Calculations on CaBi2O4 (C2/m) with r2SCAN+rVV10 yield a shear modulus of 32 GPa and a Young's modulus of 81 GPa.

With r2SCAN+U, we obtain for Ru₃CuO₁₂ (R3c) a calculated least direct gap of 0.07 eV.